Calculated properties

Formula	Space group	System	Functional	Remark	Result
ordered TaTe1.5S0.5	#156	-	rev-vdW-DF2	-	electronic density of states near the Fermi level (within about 0.4 eV) 0.602 states/eV per atom
Sn2GeSeTe2(11-20)	#156	4.3 Å thick film	PET-OMAD-S (machine-learned potential)	-	specific surface energy 0.25 J m⁻²
ordered Si0.5Ge0.25Sn0.25	#115	neutral V_Si, 32-atom simulation cell	DFT-r2SCAN	-	mean outward displacement of first-shell atoms from the defect site -0.202 Å; maximum host-atom displacement Δr_max 0.431 Å
rock-salt TiN	Fm-3m	neutral N interstitial, 32-atom cell	LAK	-	electronic density of states near the Fermi level (within about 0.4 eV) 0.377 states/eV per atom
ordered Mg0.8Zn0.2O	#166	-	PBEsol0	-	calculated largest energy gap near the Fermi level 5.984 eV; calculated E_LUMO − E_HOMO 5.984 eV
ordered Sn0.5Ge0.5Se2	#82	Ga_Sn, 1/5 substitution	DFT-PBE	-	total spin moment ms of the cell 0.924 Bohr magnetons; maximum spin magnetic moment on a single atom 0.070 Bohr magnetons
W2MoGeSi5	#8	-	DFT-PBEsol	without LO-TO splitting	ω_max(Γ) 427 cm⁻¹
NaScAg2As2	P-62m	-	PET-MAD-S 1.6 (machine-learned potential)	-	bulk modulus B 61 GPa